Calculated properties

formula; space group; system; theory; remark; result
Si₄O₅N₂ in the amorphous state; -; reaction Si-N + H2 → Si-H + H-N of one molecule with one Si-N bond, one 1.84 Å Si–N bond selected for low transition-state and low product energies, attacked Si with 3 O and 1 N neighbours, leaving N with 3 Si neighbours at 110° and 142° to the bond; r2SCAN+rVV10; a learned potential made the glass; "ZPE(pre-reaction complex) − ZPE(free molecule) − ZPE(empty glass) 0.13 eV; zero-point energy correction to the transition-state energy relative to the free gas and the empty glass 0.14 eV; ZPE-corrected minus uncorrected reaction energy (both measured from the free gas and the empty glass) 0.30 eV"
amorphous SiO₂ surface with 1.4 free OH/nm²; -; "etch step (*O)SiF3 + HF(g) + HF(g) → *OH + HF(g) + SiF4(g) (HF breaking the last Si-O back bond, with a second HF as the proton's relay; once the site has reacted with 2 HF), surface Si with pre-reaction bonds to F of 1.56, 1.57 and 1.58 Å and to O of 1.59 Å, of which the 1.59 Å one breaks, lateral cell area 1.45 nm²"; HSE06-D3(BJ)//r2SCAN+rVV10; "not checked against measurements; one patch of a glass that a learned potential made; one site of one small amorphous model; the surface is metastable, as it has a lower form"; "co-adsorption energy of the two reactant molecules (negative if bound) -1.13 eV; reaction energy ΔE_r (free reactants → free products) 0.11 eV; energy change on forming the adsorbed products from the separated reactants -0.76 eV; energy to remove the two co-adsorbed product molecules to the gas phase 0.87 eV"
wurtzite aluminium nitride; P6₃mc; (Ge_{Al} + O_{N}) complex, in the q = -2 charge state; r2SCAN meta-GGA; -; "Al Bader charge (mean of 2 atoms, 2.3 Å from defect centre) 2.42 e; Bader charge of one Al atom 2.4 Å from the defect center 2.43 e; N Bader charge (mean of 2 atoms, 2.7 Å from defect centre) -2.23 e; Bader charge of one N atom 3.2 Å from the defect center -2.38 e; N Bader charge (mean of 2 atoms, 3.7 Å from defect centre) -2.42 e; Al Bader charge (mean of 2 atoms, 3.8 Å from defect centre) 2.41 e"
gaseous IrO2Br; -; name: bromodioxoiridium; G0W0@ωB97X-D3(BJ)//ωB97X-D3(BJ); not checked against measurements; "E_B of occupied level 7 (numbered from the HOMO, degenerate levels grouped) 14.1 eV; E_B of occupied level 8 (numbered from the HOMO, degenerate levels grouped) 14.8 eV; E_B of occupied level 9 (numbered from the HOMO, degenerate levels grouped) 16.0 eV; E_B of occupied level 10 (numbered from the HOMO, degenerate levels grouped) 16.6 eV; E_B of occupied level 11 (numbered from the HOMO, degenerate levels grouped) 17.0 eV; E_B of occupied level 12 (numbered from the HOMO, degenerate levels grouped) 24.8 eV"
silicon (100) (clean p(2×2) buckled-dimer starting surface, added fluorine coverage 13.5 nm⁻²); -; one impact of a neutral 50 eV Ar atom, incident along the normal, on a line that passes 1.99 Å from F 0.9 Å above the top and 1.23 Å from F 0.2 Å below the top, slab at 0 K, at the moment of the greatest force on the projectile; r2SCAN+rVV10 on r2SCAN geometries; "not checked against measurements; one trajectory, not a mean"; potential energy U, with U = 0 for the slab at rest and the projectile infinitely far away 8.85 eV
the gas-phase abstraction Cu(Me-amd) + O → Cu(CH3NC(CH3)NCH2) + OH; -; Me-amd: N,N'-dimethylacetamidinate; ωB97X-D3(BJ); -; "length of the first reactant's carbon–hydrogen bond undergoing reaction 1.10 Å; Mayer bond order of the reacting C-H bond in the first reactant 0.97; Hirshfeld charge of Cu in the first reactant 0.38 e; C Hirshfeld charge (reaction site, first reactant) -0.08 e"
a-In–Ga–Zn–O with cation ratio In:Ga:Zn = 4:1:1; -; "O atom (bonded to 3 In; to 3 In and 1 Ga without the defect; 3.03 Å from the defect) at an O vacancy with one H 3.2 Å away (charge -1; as H on metal; the missing O was bonded to 2 In, 1 Ga and 1 Zn; the metals nearest to the vacant site are Ga at 1.5 Å, In at 1.9 Å, In at 2.1 Å, Ga at 3.7 Å and In at 3.8 Å)"; HSE06 on r2SCAN geometries; "such values missed their lab check; a learned potential made the glass; it may ionize in a larger cell; metals trap two of the electrons, and in HSE06 such forms are almost never as stable as charge +1; includes a lasting rearrangement of the glass"; C_Q(¹⁷O) -5.52 MHz
amorphous indium gallium oxide with an atomic In:Ga ratio of 1:2; -; "O atom (bonded to 2 In and 2 Ga; 3.68 Å from the defect) at an O vacancy holding two H (charge +2; as one H on metal and a hydroxyl; the missing O was bonded to 1 In and 2 Ga; nearest metals Ga at 1.9 Å, In at 2.2 Å, Ga at 2.5 Å, Ga at 2.8 Å and Ga at 3.6 Å)"; r2SCAN meta-GGA; "such values missed their lab check; a learned potential made the glass"; "C_Q(¹⁷O) -1.91 MHz; quadrupolar asymmetry 0.71"
a single Ag adatom on Ir(111) under 3% of biaxial tension; -; -; transition-state theory on RPBE with r2SCAN+rVV10's prefactor; not checked against measurements; "hop frequency per pathway in the easiest direction at 25 °C 3.3e+10 s⁻¹; hop frequency per pathway in the easiest direction at 100 °C 7e+10 s⁻¹"
polar o-Hf₀.₂₅Zr₀.₇₅O₂ with 12.5% of the cations replaced by La and 3.12% of the O sites left vacant as compensation; -; mechanically free, single Zr₂₁Hf₇La₄O₆₂ SQS, monodomain, long axis as 1, polarization as 3, sign of P taken from the fluorite reference; DFT-LDA; "not checked against measurements; the polar phase is strongly distorted"; "piezoelectric strain constant d33 -1.3 pm/V; piezoelectric strain constant d31 3.0 pm/V; piezoelectric strain constant d32 -1.8 pm/V; piezoelectric strain constant d15 3.7 pm/V; piezoelectric strain constant d24 12.2 pm/V; effective piezoelectric coefficient d33,f of a clamped film along c -1.04 pm/V"
a single Ag adatom on Pt(111) under 1.5% of biaxial compression; -; -; r2SCAN+rVV10; "this method missed its lab check on metal adatoms; the program warned about an electronic state"; energy change on adsorbing an isolated atom on the surface (negative if bound) -3.001 eV
aqueous [La(H₂PO₄)₂(H₂O)₇]⁺ ion; -; "tricapped trigonal prismatic, singlet, ligand bound by 2 phosphoryl O, protonated at phosphoryl O ×4; ligand, in any protonation state: phosphate"; ωB97M-V/SMD//B3LYP-D4 with no outer waters; -; "min. WBO(La–O_phosphoryl) 0.32; highest Wiberg bond order from La to the ligand's phosphoryl O 0.34; lowest La–H2O bond order (Wiberg) 0.19; maximum lanthanum–water bond order (Wiberg) 0.25"
beryllium- and germanium-codoped wurtzite GaN, with 25% and 25% of cation sites occupied, respectively; -; cell and ions relaxed to zero stress, single Ga₂₄Be₁₂Ge₁₂N₄₈ SQS cell; r2SCAN meta-GGA; not checked against measurements; "lattice parameter a 3.085 Å; lattice constant c 5.026 Å"
hydroxylated β-Ga₂O₃(010) with 5.8 terminal and 5.8 bridging OH/nm²; -; "reaction O-GaEt2* + O → O-GaEt(CH2CH2)* + OH (hydrogen abstraction by a radical; following O-H* + GaEt3 → O-GaEt2* + C2H6; the grafted Ga is bonded to one O and one OH of the surface), 1.37 nm² surface cell"; rev-vdW-DF2//r2SCAN+rVV10; not checked against measurements; net reaction energy including product desorption, from separated reactants to separated products -0.67 eV
Si₂H₆* → SiH₃SiH₂* + H* on Si-terminated IrSi(011) (b < a < c) with 5.1 F nm⁻² preadsorbed; -; surface cell area 1.57 nm²; RPBE//rev-vdW-DF2; "an adsorbed state may be short-lived; it may split as it lands; the reactant is unbound in this method, so this means little"; intrinsic activation energy of the surface step, from the adsorbed reactant 0.18 eV
interstitial Ni in amorphous SiOCN containing 11% H; -; q = -1, midgap Fermi level, mean over the most stable site in each supercell; r2SCAN meta-GGA; "not checked against measurements; the glass is a bond-switching model"; "solution energy referenced to bulk Ni 2.56 eV; formation energy with μ_Ni set to the energy of an isolated Ni atom -2.03 eV"
aqueous conversion of [Mn(C6H6O7)(H2O)3] (octahedral, sextet, ligand bound by 1 alcohol OH and 2 carboxyl O, protonated at carboxyl O and coordinated alcohol O) to [Mn(C6H6O7)(H2O)4] (octahedral, sextet, ligand bound by 1 alcohol OH and 1 carboxyl O, protonated at carboxyl O and coordinated alcohol O); -; "balanced by liquid water; ligand, in any protonation state: citrate"; LC-ωPBE-D3(BJ)/SMD//B3LYP-D4 with no outer waters; not checked against measurements; standard ΔG at 25 °C 14.2 kJ mol⁻¹
beta-trisilicon tetranitride; P6₃/m; (Hf_{Si} + V_{N}) complex, N site with 3 Si ligands, mean bond length 1.74 Å, net spin moment 1 μB when the charge is -2 and 0 μB when it is -3; HISS; such values missed their lab check; "vertical defect-to-conduction-band transition energy, initial charge -3 1.64 eV; vertical emission energy for radiative capture of a hole by the defect in charge state -3 4.99 eV"
amorphous In-Ga-Zn oxide (In:Ga:Zn = 3:2:1); -; "O atom (bonded to 2 Ga and 1 Zn; 3.82 Å from the defect) at an O vacancy (charge 0; the missing O was bonded to 3 In and 1 Zn; nearest metals In at 1.9 Å, Zn at 1.9 Å, In at 2.1 Å, In at 3.2 Å and Zn at 3.5 Å)"; HSE06 on r2SCAN geometries; "such values missed their lab check; a learned potential made the glass; it may ionize in a larger cell"; C_Q(¹⁷O) 5.19 MHz
F-terminated amorphous HfO₂ (6.7 F nm⁻²); -; O atom (bonded to N, and to Hf of the surface) of intact adsorbed N2O, adsorbate coverage of 0.84 per nm²; r2SCAN on r2SCAN+rVV10 geometries; "one small patch, and a learned potential made the glass; the surface is metastable, as it has a lower form"; "O Bader charge (ground state) -0.41 e; net Bader charge of the core-ionized oxygen atom, core-hole charge included -0.25 e; Bader electrons gained by the adsorbate upon core-hole creation (overestimates the charge transfer) 0.12"
neutral loss of NH₃ on electron ionization of gaseous Pt(CO)₃(NH₃) (products: Pt(CO)₃⁺ + NH₃ + 2 e⁻); -; -; CCSD(T)//ωB97X-D3(BJ); not checked against measurements; thermochemical onset at 0 K 8.66 eV
F⁻-induced Si–C bond scission in Si(OH)₃–CH₃ (low-k SiCOH cluster model) in aqueous solution; -; +1 explicit H2O, [etchant] = 1 M, associative route; ωB97M-V/SMD//B3LYP-D4; "this method missed its lab check; with so few waters the separated reactants lie too high, so the etchant seems too reactive"; "E_elec(RC) rel. to isolated reactants -58.9 kJ mol⁻¹; electronic energy of the first transition state (Si-F bond formation) relative to the separated reactants -34.0 kJ mol⁻¹; ΔE_el(separated reactants → intermediate adduct) -42.2 kJ mol⁻¹; electronic energy change from the separated reactants to the second transition state, in which the Si–C bond is cleaved and 2 H transfers take place 78.3 kJ mol⁻¹; relative electronic energy of the product complex (separated reactants set to zero) -142.9 kJ mol⁻¹"
*SiHF₂ → *SiHF + *F on Mo₅Si₃(110) (Si-terminated); -; -; rev-vdW-DF2; this method missed its lab check; intrinsic activation energy of the surface step, from the adsorbed reactant 1.09 eV
water-solvated [Cu(C₆H₈N₃O₂)(H₂O)] complex; -; "trigonal planar, singlet, ligand bound by 1 amine N and 1 ring N, protonated at ring N; ligand, in any protonation state: L-histidinate"; ωB97M-V/SMD//B3LYP-D4 with 12 explicit outer waters; -; total intrinsic atomic orbital (IAO) charge on the outer waters -0.08 e
ordered Hf₀.₅Zr₀.₅O₂; Pc; (Al_{Zr} + Hᵢ) complex, polar orthorhombic phase, Hf and Zr in alternate (001) planes, charge -1, spin 1/2, about C1 symmetry, nucleus: O with 2 Zr at 2.11 to 2.30 Å and 2 Hf at 2.13 to 2.17 Å, 2.3 Å from the atom with the most spin; HSE06 hybrid DFT; this charge is never the stable one; "¹⁷O A_iso -7.12 MHz; anisotropic ¹⁷O hyperfine coupling constant b (A∥ = a + 2b) -6.09 MHz; ¹⁷O quadrupole coupling constant -1.03 MHz; η_EFG 0.85; ∫(ρ↑ − ρ↓) dV over the atom's Voronoi cell 0.078 electrons; spin-up minus spin-down s occupation in the atom's PAW sphere 0.001 electrons"
NiI₂/NiSi(010) (Ni/Si-terminated, axis convention b < a < c); -; -; detailed balance with unit sticking on RPBE//rev-vdW-DF2; the same calculation in rev-vdW-DF2 missed its lab check on binding energies; "log₁₀ of the desorption rate coefficient in s⁻¹ at 200 °C -13.5; log₁₀ of the desorption rate coefficient in s⁻¹ at 300 °C -8.1; log₁₀ of the desorption rate coefficient in s⁻¹ at 400 °C -4.4"
single Cu adatom on N-covered Ru(0001) (θ_N = 0.25 ML); -; -; transition-state theory on PBEsol; "not checked against measurements; the added element's arrangement is assumed; the prefactor is assumed, and may be tenfold off"; "hop frequency per pathway in the easiest direction at 25 °C 1.2e+10 s⁻¹; hop frequency per pathway in the easiest direction at 100 °C 5.4e+10 s⁻¹; hop frequency per pathway in the easiest direction at 250 °C 3.1e+11 s⁻¹"
clean C54-TiSi₂(001); -; N atom (bonded to H, C and Si) of intact adsorbed SiH2(NHtBu)2, adsorbate coverage of 0.64 per nm²; PBEsol ΔSCF on r2SCAN+rVV10 geometries; "not checked against measurements; the thin slab distorts; the surface is metastable, as it has a lower form; at best metastable, as a reacted form is lower"; core-level N 1s binding-energy shift (relative to N bonded to H, C and Si in gaseous SiH2(NHtBu)2, after adding the adsorbate-free surface's work function) -1.15 eV
amorphous indium gallium oxide with an atomic In:Ga ratio of 1:5; -; "O atom (bonded to 3 Ga; 3.28 Å from the defect) at interstitial H (charge +1; as a hydroxyl; nearest metals Ga at 2.5 Å, Ga at 2.6 Å, In at 2.7 Å, Ga at 3.2 Å and Ga at 3.4 Å)"; r2SCAN meta-GGA; "such values missed their lab check; a learned potential made the glass; includes a lasting rearrangement of the glass"; "C_Q(¹⁷O) 6.13 MHz; quadrupolar asymmetry 0.12"
La in place of Hf paired with a vacancy of O at the 180° domain wall on (100) in polar orthorhombic (Pca21) HfO2; -; with the tetragonal pattern reversed and the polar layers in register, charge +1, defect at (0, 0, 0) and (-0.25, -0.25, 0.25) of the non-polar parent's cell, 3-fold O site, one defect per 51 Å² of wall, wall moving with oxygen crossing the cation plane; PBEsol on r2SCAN+rVV10 geometries; not checked against measurements; barrier to domain-wall motion in the defect-free reference, same wall area 0.103 eV
gaseous In(NH2)3; -; name: triamidoindium; binary-encounter-Bethe (BEB) theory on G0W0 levels//ωB97X-D3(BJ); not checked against measurements; electron kinetic energy at the ionisation cross-section peak (E_peak) 78 eV
the reaction Zr(cyclo[C(CH2)CHCHCHCH])(CH3O)(MeCp)(CH3)* → Zr(CH3O)(MeCp)(CH3)* + cyclo[C(CH2)CHCHCHCH]* on Si-terminated ZrSi2(021) (axes c < a < b); -; -; rev-vdW-DF2; -; "zirconium-carbon distance in the activated complex (bond being broken) 2.64 Å; magnitude of the imaginary frequency at the transition state in the rigid-slab approximation 34 cm-1; net Bader charge of the adsorbate at the transition state -0.64 e; ΔE_ZPE‡ for the forward reaction -0.07 eV"